{"formula": "TlSiH2Cl", "sg": "P2_1/m, monoclinic", "xc": "DFT-HSE06", "calculated Eg^dir [eV]": 3.39}